DFT results

Task: estimate the r²SCAN result for Rb₂TiF₆ (Fm3̄m, No. 225) (fixed Cs₂TiF₆ cell).
Answer: median photon energy of the optical transitions 11.97 eV

Q: What does r²SCAN+D3(BJ) give for BaSrCa2O8 (C2/m) (remark: doubtful)?
A: The harmonic mean of the directional hole effective masses is 2.022 m₀.